Calculated properties

Q: What does PBE0-D3(BJ)//ωB97X-D3(BJ) give for the dissociation of gaseous SnCl3(OH) into SnCl3 and OH (remark: not checked against measurements)?
A: The bond dissociation energy at 0 K is 3.44 eV.

Task: estimate the r²SCAN+rVV10//rev-vdW-DF2 result for AlH(N(CH3)2)2 adsorbed on Al/Co-terminated CoAl(110) (remark: the same calculation in rev-vdW-DF2 missed its lab check on binding energies; some starts fell apart, so it may be short-lived; the slab's lower magnetic state isn't used).
Answer: harmonic free energy of adsorption at 10 Pa (200 °C) -2.09 eV, harmonic free energy of adsorption at 10 Pa (300 °C) -1.79 eV and harmonic free energy of adsorption at 10 Pa (400 °C) -1.48 eV

Q: What does r²SCAN ΔSCF give for a Ga atom (neighbours O at 1.88, 1.88 and 1.88 Å; H at 1.67 Å; nearest metal In at 3.07 Å; 1.67 Å from the defect) at an O vacancy holding one H (charge +1; as H on metal; the missing O was bonded to 1 In, 2 Ga and 1 Zn; nearest metals Ga at 2.0 Å, Ga at 2.0 Å, Zn at 2.1 Å, In at 2.4 Å and Zn at 3.7 Å) in amorphous InGaZnO4 of low density (5.24 g/cm³) (remark: not checked against measurements; a learned potential made the glass; the structure isn't a minimum in HSE06; without the cell's charged background, about 0.2 eV higher per unit of positive charge)?
A: The core-level Ga 2p binding-energy shift (relative to its element's mean in the defect-free film) is 0.21 eV.

Q: What does ωB97M-V//ωB97X-D3(BJ) give for gaseous SeO2Cl (name: chlorodioxoselenium)?
A: The O 2p share of the extra electron's orbital in the relaxed anion is 52 %, the Cl 3p share of the extra electron's orbital in the relaxed anion is 26 %, the Se 4p share of the extra electron's orbital in the relaxed anion is 9 %, the Se 4s share of the extra electron's orbital in the relaxed anion is 9 % and the root-mean-square radius of the extra electron's orbital in the relaxed anion is 1.9 Å.

Task: estimate the a collision-limit estimate on CCSD(T)//PBE0-D3(BJ) result for the gas-phase reaction MnCp(CO)2(PH3) → MnCp(CO)2 + PH3 (remark: not checked against measurements; a ground state's spin is unsure).
Answer: log10 of an upper bound on the high-pressure rate constant in s⁻¹ (200 °C) -1.0, log10 of an upper bound on the high-pressure rate constant in s⁻¹ (300 °C) 2.5 and log10 of an upper bound on the high-pressure rate constant in s⁻¹ (400 °C) 4.9

Q: What does harmonic transition-state theory on RPBE//rev-vdW-DF2 give for decomposition of adsorbed MoO(OH)I2 to adsorbed MoOI2 and adsorbed OH on the Mo(110) surface (remark: further bonds break past the saddle)?
A: The log10 of the forward rate constant in s⁻¹ (200 °C) is 8.9, the log10 of the forward rate constant in s⁻¹ (300 °C) is 9.6, the log10 of the forward rate constant in s⁻¹ (400 °C) is 10.0 and the log10 of the backward rate constant in s⁻¹ (300 °C, per site at unit coverages) is 7.0.

Task: estimate the r²SCAN+rVV10 result for tetrakis(ethylmethylamido)hafnium adsorbed on a full inhibitor layer of butanethiol (bound by BuSH → C4H9S* + ½ H2; 6.1 per nm²) on bare Cu(111) (1.48 nm² cell) (remark: not checked against measurements).
Answer: molecular adsorption energy (negative if bound) -0.58 eV

Q: What does DD-PBE0 on HSE06 geometries give for the O_i defect in ferroelectric orthorhombic HfO2 (charge +1, spin 1/2, about C1 symmetry, nucleus: Hf with 7 O at 2.03 to 2.25 Å, 4.56 Å from the atom with the most spin) (remark: this charge is never the stable one; the electron may be partly the host's own; the isotropic part lacks core polarization)?
A: The isotropic ¹⁷⁷Hf hyperfine coupling a is 5.38 MHz and the axial ¹⁷⁷Hf hyperfine coupling b (A∥ = a + 2b) is 0.91 MHz.

Task: estimate the HSE06 on r²SCAN geometries result for a Zn atom (bonded to 3 O; to 4 O without the defect; 1.71 Å from the defect) at an O vacancy (charge 0; the missing O was bonded to 1 In and 3 Zn; nearest metals Zn at 1.6 Å, Zn at 1.7 Å, In at 2.2 Å, Zn at 2.6 Å and Zn at 3.1 Å) in amorphous In-Zn oxide (In:Zn = 1:5) (remark: such values missed their lab check; a learned potential made the glass).
Answer: quadrupole coupling C_Q of ⁶⁷Zn -21.1 MHz

Task: estimate the r²SCAN + SOC result for La2Ni2In [Pbam, no. 55] (geometry optimized at the r²SCAN level, axis convention c < a < b).
Answer: mean Fermi velocity 3.48 ×10⁵ m/s

Task: estimate the rev-vdW-DF2 with HSE06 band edges result for the Sn_Al defect in ordered In0.75Al0.25As [P-43m, no. 215] (ordered alloy, chemical potentials referenced to the elemental phases) (remark: not checked against measurements).
Answer: formation energy with Fermi level in mid gap 0.92 eV and most stable charge with Fermi level in mid gap 1 e

Task: estimate the r²SCAN-D4//ωB97X-D3(BJ) result for the gas-phase insertion SiH2I2 + SiCl2 → SiH2ISiCl2I (remark: the same calculation in ωB97M-V missed its lab check on activation energies).
Answer: activation enthalpy at 298 K (from separated reactants, singlet path) 9.7 kJ/mol

Q: What does HSE06 on r²SCAN geometries give for an O atom (bonded to 1 In and 3 Zn; to 2 In and 2 Zn without the defect; 3.64 Å from the defect) at interstitial H (charge -1; as a hydroxyl; nearest metals Zn at 2.4 Å, Zn at 2.5 Å, Zn at 2.6 Å, Ga at 2.6 Å and Zn at 3.0 Å) in amorphous phase of In-Ga-Zn-O with 1:3:6 cation stoichiometry (remark: such values missed their lab check; a learned potential made the glass; metals trap two of the electrons, and in HSE06 such forms are almost never as stable as charge +1; includes a lasting rearrangement of the glass)?
A: The quadrupole coupling C_Q of ¹⁷O is 2.57 MHz.

Task: estimate the rev-vdW-DF2 with HSE06 band edges result for the Ar_i defect in ordered In0.125Al0.875N [Cm, no. 8] (ordered alloy, chemical potentials referenced to the elemental phases) (remark: a lower state may be missing; not checked against measurements).
Answer: formation energy with Fermi level in mid gap 9.30 eV and most stable charge with Fermi level in mid gap 0.00 e

Task: estimate the r²SCAN-D4//ωB97X-D3(BJ) result for gaseous Ge(O)H2 (name: dihydridooxogermanium) (remark: not checked against measurements).
Answer: vertical electron affinity 0.64 eV, adiabatic electron affinity 1.21 eV and anion vertical detachment energy 1.97 eV

Q: What does r²SCAN+rVV10//rev-vdW-DF2 give for the reaction AlH2(EtCp)* → AlH2* + (EtCp)* on Al/Ni-terminated NiAl(110) (remark: this method puts whole depositions too far uphill)?
A: The reaction energy (each species adsorbed separately) is 0.31 eV.